formula & symmetry & system & functional & remark & lattice thermal conductivity at 300 K (free paths limited by boundaries to 20 nm) [W/(m K)] & lattice thermal conductivity at 300 K (free paths limited by boundaries to 100 nm) [W/(m K)] & lattice thermal conductivity at 300 K (free paths limited by boundaries to 1000 nm) [W/(m K)] \\
\hline
3C-carborundum & F-43m & zirconium on the silicon site (Zr_Si), charge state 0, 1×10²⁰ defects per cm³ & PBEsol (partly with r2SCAN force constants) + T-matrix and Boltzmann transport & the same calculation in r2SCAN missed its lab check; may not be converged in the phonon mesh; from a small supercell, whose images affect the defect strongly & 29.7 & 63.8 & 100 \\